First-principles data

Calculations on the (213) surface of HgZnSn2Sb4 (space group I-4) with r2SCAN+rVV10 yield a specific surface energy of 0.6 J/m^2. Calculations on HTB-iron(III) fluoride(110) surface with r2SCAN+U (remark: may be polar) yield a specific surface energy of 1.2 J/m^2.